Simulation summary

ωB97M-V//PBE0-D3(BJ) predicts that the gas-phase reaction V(NtBu)(NMe2)3 → V(NtBu)H(NMe2)2 + MeN=CH2 (remark: not checked against measurements) has a reaction Gibbs free energy at 700 K and 1 bar of 37 kJ/mol.